DFT results

LaYO₃ [P6/mmm], (10-11) surface plane, 4.0 Å film
functional: DFT-PBEsol
electron affinity: 1.32 eV

InP [P6₃/mmc]
functional: DFT-r2SCAN
density of states within about 0.4 eV of the Fermi level: 0.302 states/eV per atom

RbSrCl₂Br [P4/mbm], (100) surface plane, 3.8 Å film
functional: DFT-PBEsol
ionization energy: 6.13 eV

ScTi₂PtN [I4/mcm], (100) surface plane, 8.5 Å film
functional: optB88-vdW
remark: doubtful: it includes the strain energy of another functional's geometry
surface energy: 2.18 J/m²

SbSeO, substitutional S impurity at the Sb site in a sheet, 1 in 10
functional: DFT-HSE06
remark: doubtful: the cell isn't fully relaxed
substitution energy: 1.66 eV

L12 TaRh₃, (111) surface plane, 8.9 Å film
functional: optB88-vdW
density of states within about 0.2 eV of the Fermi level: 1.037 states/eV per atom

ordered Hf₀.₅Zr₀.₅TaTe₄ [P-3m1], neutral vacant Ta site, 36-atom cell
functional: vdW-DF
density of states within about 0.4 eV of the Fermi level: 0.479 states/eV per atom

NiAuSnSb [P3m1], substitutional Ga impurity at the Sn site, 1 in 9
functional: r2SCAN+rVV10
substitution energy: -0.03 eV

Ag2S3 [Fdd2], (100) surface, 6.0 Å film
functional: WC
ionization energy: 5.52 eV

cubic perovskite CsMnCl₃, neutral O interstitial, 30-atom cell, from the pure elements
functional: DFT (LDA)
remark: doubtful: it includes the strain energy of another functional's geometry
formation energy: 0.36 eV

Ta₃W₄Mo₂ [P-3m1]
functional: DFT-PBEsol
density of states within about 0.4 eV of the Fermi level: 0.500 states/eV per atom

ZrRuCoGa [F-43m], (110) surface plane, 8.6 Å film
functional: DFT-HSE06
remark: doubtful: it includes the strain energy of another functional's geometry
surface energy: 2.42 J/m²